Ti substituting for Ru at the coincidence interface of RuAl(110) with Ti-terminated TiN(111), one solute atom per 1.64 nm², matched at 13:21 surface cells, rotated by 11.3°, TiN strained by 1.7% and -1.2%; GGA-PBEsol (remark: not checked against measurements; an idealized interface, with no sites tried inside the TiN); lowest segregation energy, referenced to a substitutional site in bulk RuAl (negative values favour segregation): -0.05 eV
bare (111)-oriented copper surface, surface Cu atom (bonded to 9 Cu, and to In of the adsorbate; level with the adsorbate-free surface's top heavy atom; one of 3 alike) beside reacted InCl3 (split into ClIn (on Cu) and 2 × Cl (on Cu)), θ = 1.14 nm⁻²; RPBE ΔSCF on r2SCAN+rVV10 geometries (remark: its lab check passed, but had no case like this; other products may be lower); binding energy Eb of the copper 2p3/2 level with respect to the Fermi energy after calibration to one experimental line: 932.90 eV; Cu 2p3/2 chemical shift referenced to the substrate's own Cu 2p3/2 line: 0.09 eV
alpha-quartz silica (space group P3₂21), lithium–vacancy defect pair (Liᵢ–Va_Si), lowest-energy configuration for each charge state; DD-r2SCAN (remark: the supercell may bias an open shell's anisotropy; not checked against measurements); lowest eigenvalue of the elastic dipole tensor in charge state -2, with the Fermi level at the VBM (positive for lattice expansion): -6.6 eV; intermediate principal double-force moment of the defect (elastic dipole, positive = expansive), charge -2, Fermi level at the top of the valence band: 3.6 eV; largest eigenvalue of the defect force-dipole tensor at charge -2, with the Fermi level at the valence band edge (positive when the defect expands the lattice): 9.3 eV
thermal (plasma-free) ALD of Ru on Ru(0001), Ru(CH₂CHCHCH₂)(CO)₃ + N₂H₄ chemistry, doses: 10 Pa for 2 s then 100 Pa for 10 s, with 5 s purges; a mean-field microkinetic model on r2SCAN+rVV10//rev-vdW-DF2 (worse than guessing on published processes) (remark: this model missed its lab check; the precursor already loosens a ligand as it lands; the model has no sink for the precursor's carbon, so any that stays limits growth; no sign that the precursor is stable); upper bound of the ALD temperature window, 50–400 °C scan: 400 °C
gas-phase dissociative ionization e⁻ + GaCl2(OSiMe3) → GaCl2 + OSiMe3⁺ (rearranged) + 2 e⁻; PBE0-D3(BJ)//ωB97X-D3(BJ) (remark: not checked against measurements); thermochemical threshold at 0 K: 10.29 eV
aqueous conversion of [Zr(H3SiO4)(OH)(H2O)6]²⁺ (dodecahedral, singlet, ligand bound by 1 O, protonated at O ×3) to [Zr(H3SiO4)(OH)(H2O)4]²⁺ (octahedral, singlet, ligand bound by 1 O, protonated at O ×3), balanced by liquid water; ligand, in any protonation state: silicate; ωB97M-V/SMD//B3LYP-D4 with no outer waters (remark: not checked against measurements); standard free energy change ΔG° at 25 °C: -6.9 kJ mol⁻¹
the reaction Ir(acac)3* → Ir(acac)2* + acac* on Ir(111) precovered with 1.9 acac per nm², 1.61 nm² cell, acac: acetylacetonate; harmonic transition-state theory on r2SCAN+rVV10//rev-vdW-DF2 (remark: the same calculation in rev-vdW-DF2 missed its lab check on clean surfaces' barriers; the barrier may be too high, as the path starts above the reactants' lowest state; DFT didn't follow the whole path; may be too fast, as any rise to the separated fragments isn't counted); decadic logarithm of the forward rate coefficient in s⁻¹ at 200 °C: -6.9; decadic logarithm of the forward rate coefficient in s⁻¹ at 300 °C: -4.1; decadic logarithm of the forward rate coefficient in s⁻¹ at 400 °C: -2.1; log10 of the reactive sticking coefficient at 300 °C, neglecting site blocking by the layer: -13.0
Hf-site In near the a-HfO₂/a-InGaZn₄O₇ interface, 1.1 Å deep in the a-HfO₂ layer measured from interface 1, bonded to 7 O; HISS (remark: one site in one model; shallow levels aren't counted); stable defect charge at EF − EV = 0, with EV that of a-InGaZn₄O₇: 0.00 e; q(EF = E_CBM), a-InGaZn₄O₇: -1 e
substitutional Br at the Co site 0.2 Å below the Al/Co-terminated CoAl(110) surface, Br does not stay on-site when relaxed; rev-vdW-DF2 (remark: this method missed its lab check on pure metals); E_sub (Br from HBr(g) − ½ H₂(g), Co to FM bulk Co): -1.33 eV; segregation energy relative to the equivalent site 4.1 Å below the surface (negative if this site is favored): -6.77 eV
CH₂N(ads) on Co(0001); optB88-vdW//rev-vdW-DF2 (remark: the same calculation in rev-vdW-DF2 missed its lab check); ΔEf (vs. CH₄(g), NH₃(g), H₂(g)): 0.95 eV
orthorhombic Pca21 ZrO₂ in which La atoms clustered next to one another take 12.5% of the metal sites and 3.12% of the O atoms are removed to balance the charge, relaxed lattice, Zr₂₈La₄O₆₂ simulation cell; r2SCAN+rVV10 (remark: not checked against measurements; the polar phase is strongly distorted); tr(ε∞)/3: 4.94
clean amorphous HfO₂ with adsorbed HF, coverage 0.84 per nm², reacted: split into F (on Hf) and H (on O), 1 F-H bond opened; rev-vdW-DF2//r2SCAN+rVV10 (remark: not checked against measurements; one small patch, and a learned potential made the glass; other products may be lower); reactive adsorption energy relative to the gas-phase molecule (negative = exothermic): -2.57 eV
ZrCl₄ adsorbed on hydroxylated β-Ga₂O₃(010) with 5.8 terminal OH and 5.8 bridging OH per nm², molecular adsorption, coverage 0.73 nm⁻²; RPBE-D3//r2SCAN+rVV10 (remark: not checked against measurements; partly dissociated, with a bond stretched by over 18%; at best metastable, as a reacted form is lower in r2SCAN+rVV10); adsorption energy (negative if bound): -1.77 eV
ZnO (P63mc) with Mo on 2.78% of the Zn sites (1.2×10²¹ cm⁻³), periodic array of neutral dopants, at the undoped r2SCAN lattice, site symmetry 3m, no spin-orbit coupling; r²SCAN (remark: not checked against measurements); rms electron–impurity matrix element times supercell volume at momentum transfer 0.60 Å⁻¹, 1.05 eV from the band edge: 16 eV Å³
Al3Nb (space group I4/mmm), 0.2 at.% excess Al, D022 structure; PBEsol + transition-state theory with r2SCAN vibrations (remark: the same calculation in r2SCAN missed its lab check on diffusion in compounds; leaves out a mechanism that could be faster; a lower path may exist); Ea of the formula-unit net-transport diffusivity (not tracer) at 300 °C, ⊥ c: 4.36 eV; log10 of the mass-transport (not tracer) diffusion coefficient of whole formula units in cm²/s at 100 °C in the basal plane: -60.1; log10 of the mass-transport (not tracer) diffusion coefficient of whole formula units in cm²/s at 300 °C in the basal plane: -39.6; log10 of the mass-transport (not tracer) diffusion coefficient of whole formula units in cm²/s at 400 °C in the basal plane: -33.9
t-zirconia, ruthenium at the zirconium position, Δμi = 0 for all elements, relative to the elemental phases; HSE (remark: a hybrid suits this metal reservoir poorly; not checked against measurements); E_form (EF at midgap): 8.97 eV; thermodynamically stable charge state at EF = E_VBM + Eg/2: 0.00 e; E_form at the VBM (q = +4): 2.32 eV; E_form at the VBM (q = +1): 6.63 eV; E_form at the VBM (q = 0): 8.97 eV; E_form at the VBM (q = -1): 12.08 eV